DFT results

According to HSE06, substitutional Sc on the Ga site complexed with substitutional Mn on the Ga site (ScGa–MnGa) in wurtzite GaN (charge -1, spin 5/2, about Cs symmetry, nucleus: Ga with 4 N at 1.90 to 1.96 Å, 3.18 Å from the atom with the most spin, mean of 2 alike) has a ⁶⁹Ga quadrupole coupling constant of -13.1 MHz, a η of 0.25, a Voronoi spin population of the atom of 0.010 electrons, a local s-channel spin population (PAW-sphere projection) of 0.002 electrons, a p contribution to the site's PAW-sphere spin magnetisation of 0.003 electrons and a d-orbital spin population in the atom's PAW sphere of 0.003 electrons.
At the r²SCAN on HSE06 geometries level, a H interstitial defect complexed with substitutional Be on the Ga site (H_{i}–Be_{Ga}) in beta-Ga2O3 in C2/m (charge +1, spin 1/2, on the Ga site with 4 O at a mean 1.84 Å, about C1 symmetry, nucleus: Ga with 4 O at 1.81 to 1.93 Å, 1.93 Å from the atom with the most spin) shows a ⁶⁹Ga quadrupole coupling constant of 27.7 MHz and a Voronoi spin population of the atom of -0.007 electrons.
According to r²SCAN on HSE06 geometries, substitutional Ti on the Al site complexed with substitutional Ga on the Al site (TiAl–GaAl) in 2H-AlN (charge 0, spin 1/2, about C1 symmetry, nucleus: Ga with 4 N at 1.93 to 1.96 Å, part of the defect, 3.19 Å from the atom with the most spin) (remark: the sign means little, as η is near 1) has a ⁶⁹Ga quadrupole coupling constant of 6.53 MHz.
At the HSE06 level, substitutional Ga on the Si site complexed with substitutional Ga on the Si site (GaSi–GaSi) in α-quartz O2Si (charge -1, spin 1/2, about C1 symmetry, nucleus: Ga with 4 O at 1.78 to 1.90 Å, part of the defect, 1.9 Å from the atom with the most spin) shows a ⁶⁹Ga quadrupole coupling constant of 34.7 MHz, a η of 0.09, a Voronoi spin population of the atom of -0.005 electrons, a local s-channel spin population (PAW-sphere projection) of -0.005 electrons, a p contribution to the site's PAW-sphere spin magnetisation of -0.011 electrons and a d-orbital spin population in the atom's PAW sphere of 0.005 electrons.
According to PBEsol on HSE06 geometries, Ga on Al's site next to interstitial Cu in alpha-Al2O3 in R-3c (charge +2, spin 1/2, about C1 symmetry, nucleus: Ga with 6 O at 1.86 to 2.17 Å, part of the defect, 3.76 Å from the atom with the most spin) has a ⁶⁹Ga quadrupole coupling constant of 14.7 MHz and a Voronoi spin population of the atom of 0.003 electrons.